Computed values

Within DFT (PBEsol), Ru self-diffusion along the (11-24)[1-100] symmetric tilt grain boundary in hcp Ru (remark: the same calculation in r2SCAN missed its lab check) is found to have a diffusion barrier of the Ru vacancy along [11̄00] of 1.75 eV, a diffusion barrier of the Ru vacancy along [224̄3̄] of 1.43 eV, a Ru self-interstitial E_m ∥ [11̄00] of 2.07 eV and a Ru self-interstitial E_m ∥ [224̄3̄] of 1.43 eV.